DFT results

Ca3ZrPd4 in P4/mmm was studied in r2SCAN meta-GGA, where its DOS within ~0.4 eV of EF equals 0.465 states/eV per atom.